DFT results

Pt₂NiCuAl₆ intermetallic (P3m1, trigonal) | r²SCAN+rVV10 | average volume per atom: 15 Å3/atom